DFT results

| crystal | space group | system | functional | remark | result |
|---|---|---|---|---|---|
| B-Nb2O5 | No. 15 | vanadium at the niobium position | HSE06 | - | nearest-neighbor V-O distance (charge state +2) 1.60 angstrom; displacement of V from the lattice site in charge state +2 0.21 angstrom; nearest-neighbor V-O distance (charge state 0) 1.61 angstrom; displacement of V from the lattice site in charge state 0 0.03 angstrom; nearest-neighbor V-O distance (charge state -1) 1.63 angstrom; displacement of V from the lattice site in charge state -1 0.10 angstrom |
| cubic SrTiO3 | - | vanadium at the titanium position | HSE06 | this charge state isn't settled | nearest-neighbor V-O distance (charge state +1) 1.85 angstrom; displacement of V from the lattice site in charge state +1 0.03 angstrom; nearest-neighbor V-O distance (charge state 0) 1.84 angstrom; displacement of V from the lattice site in charge state 0 0.00 angstrom; nearest-neighbor V-O distance (charge state -1) 1.98 angstrom; displacement of V from the lattice site in charge state -1 0.00 angstrom |
| trigonal LiNbO3 | - | vanadium at the lithium position | HSE06 | - | nearest-neighbor V-O distance (charge state +1) 2.10 angstrom; displacement of V from the lattice site in charge state +1 0.19 angstrom; nearest-neighbor V-O distance (charge state -1) 2.09 angstrom; displacement of V from the lattice site in charge state -1 0.25 angstrom; nearest-neighbor V-O distance (charge state -2) 2.08 angstrom; displacement of V from the lattice site in charge state -2 0.30 angstrom |
| alpha-SnO | - | vanadium at the tin position | DD-RSH-CAM | - | nearest-neighbor V-O distance (charge state +1) 1.93 angstrom; displacement of V from the lattice site in charge state +1 0.46 angstrom |
| ZrSiO4 | No. 141 | vanadium at the zirconium position | r2SCAN | - | nearest-neighbor V-O distance (charge state -1) 2.03 angstrom; displacement of V from the lattice site in charge state -1 0.19 angstrom; nearest-neighbor V-O distance (charge state -2) 2.12 angstrom; displacement of V from the lattice site in charge state -2 0.31 angstrom |